Computed values

HfIrZn in #63 by DFT-r2SCAN → average Bader volume per Hf atom 13.4 Å^3, average Bader volume per Ir atom 23.8 Å^3, average Bader volume per Zn atom 13.0 Å^3
Y4CTe in #15 by DFT-r2SCAN → average Bader volume per Y atom 23.9 Å^3, average Bader volume per C atom 21.6 Å^3, average Bader volume per Te atom 42.7 Å^3
LiTiBr4 in #10 by r2SCAN+U+rVV10 → average Bader volume per Li atom 3.7 Å^3, average Bader volume per Ti atom 10.4 Å^3, average Bader volume per Br atom 34.9 Å^3
SrLa2Te4 in #74 by r2SCAN+rVV10 → average Bader volume per Sr atom 20.7 Å^3, average Bader volume per La atom 23.7 Å^3, average Bader volume per Te atom 52.2 Å^3
Ca2NiSbO6 in #2 by r2SCAN+U → average Bader volume per Ca atom 11.2 Å^3, average Bader volume per Ni atom 7.8 Å^3, average Bader volume per Sb atom 8.8 Å^3, average Bader volume per O atom 12.5 Å^3
Y2FeNiC in #123 by DFT-r2SCAN → average Bader volume per Y atom 15.5 Å^3, average Bader volume per Fe atom 17.1 Å^3, average Bader volume per Ni atom 26.3 Å^3, average Bader volume per C atom 13.7 Å^3
SrCo5P3 in Cmcm by DFT-r2SCAN → average Bader volume per Sr atom 16.3 Å^3, average Bader volume per Co atom 11.1 Å^3, average Bader volume per P atom 15.3 Å^3
Ca3Mn5Cl16 in Cm by r2SCAN+U+rVV10 → average Bader volume per Ca atom 12.8 Å^3, average Bader volume per Mn atom 11.5 Å^3, average Bader volume per Cl atom 30.9 Å^3